First-principles data

We ran r2SCAN+rVV10 on Cs₂MoSe₄ in No. 62 and found that its c_V(298 K) is 0.246 kJ/(kg K).
We ran r2SCAN on Na₆BeS₄ in No. 186 and found that its c_V(298 K) is 0.909 kJ/(kg K).
We ran r2SCAN on GaCrS₃ in No. 62 and found that its c_V(298 K) is 0.502 kJ/(kg K).
When Tm₂O₃ in No. 206 is calculated with r2SCAN, the c_V(298 K) is 0.260 kJ/(kg K).
We ran r2SCAN on AgCuZnF6 in P-31c and found that its c_V(298 K) is 0.559 kJ/(kg K).
We ran r2SCAN+U on ilmenite-type MnSnO3 in R-3 and found that its c_V(298 K) is 0.441 kJ/(kg K).
When Y5AgSe8 in F-43m is calculated with r2SCAN+rVV10, the c_V(298 K) is 0.283 kJ/(kg K).
We ran r2SCAN+rVV10 on Au₂SnF₈ in No. 2 and found that its c_V(298 K) is 0.346 kJ/(kg K).
When Cu2MoSe4 in P-42m is calculated with r2SCAN+rVV10, the c_V(298 K) is 0.303 kJ/(kg K).
We ran r2SCAN on Mg2InSbO6 in R3 and found that its c_V(298 K) is 0.486 kJ/(kg K).
We ran r2SCAN+rVV10 on rhombohedral YOCl and found that its c_V(298 K) is 0.455 kJ/(kg K).
When CaLa₂PdO₆ in No. 14 is calculated with r2SCAN, the c_V(298 K) is 0.388 kJ/(kg K).
When AgSc(CO₃)₂ in No. 15 is calculated with r2SCAN, the c_V(298 K) is 0.583 kJ/(kg K).
When Ag₂S in No. 18 is calculated with r2SCAN+rVV10, the c_V(298 K) is 0.288 kJ/(kg K).
We ran r2SCAN on YTiSbO₆ in No. 149 and found that its c_V(298 K) is 0.471 kJ/(kg K).
We ran r2SCAN+U on CsNiPdF₅ in No. 74 and found that its c_V(298 K) is 0.439 kJ/(kg K).
We ran r2SCAN on SrMoO4 in P21/c and found that its c_V(298 K) is 0.463 kJ/(kg K).
When TiF₄ in No. 14 is calculated with r2SCAN+rVV10, the c_V(298 K) is 0.799 kJ/(kg K).
When NaGaCr₂O₈ in No. 12 is calculated with r2SCAN, the c_V(298 K) is 0.664 kJ/(kg K).
We ran r2SCAN on Sr₂LaCu₂GaO₇ in No. 46 and found that its c_V(298 K) is 0.434 kJ/(kg K).
When SrAlO(BO3) in Pccn is calculated with r2SCAN, the c_V(298 K) is 0.598 kJ/(kg K).
We ran r2SCAN on CaAlO(BO3) in Ccc2 and found that its c_V(298 K) is 0.782 kJ/(kg K).
When La2Te4O11 in C2/c is calculated with r2SCAN, the c_V(298 K) is 0.352 kJ/(kg K).
We ran r2SCAN+rVV10 on Ba3NbP3O in Pnma and found that its c_V(298 K) is 0.295 kJ/(kg K).
When ZrPdSn in No. 216 is calculated with r2SCAN, the c_V(298 K) is 0.225 kJ/(kg K).
When Tl3TaSe4 in I-43m is calculated with r2SCAN+rVV10, the c_V(298 K) is 0.174 kJ/(kg K).
We ran r2SCAN on MgCd₂O₃ in No. 36 and found that its c_V(298 K) is 0.407 kJ/(kg K).
When YBiTe₃ in No. 11 is calculated with r2SCAN+rVV10, the c_V(298 K) is 0.179 kJ/(kg K).
When Ge₃(PO₄)F₃ in No. 1 is calculated with r2SCAN, the c_V(298 K) is 0.570 kJ/(kg K).
We ran r2SCAN on Sr₃Cu₂Fe₂O₅Se₂ in No. 139 and found that its c_V(298 K) is 0.416 kJ/(kg K).
We ran r2SCAN on Sr₂CuO₂Br in No. 166 and found that its c_V(298 K) is 0.376 kJ/(kg K).
When CuZn(OH)₃Cl in No. 11 is calculated with r2SCAN+rVV10, the c_V(298 K) is 0.668 kJ/(kg K).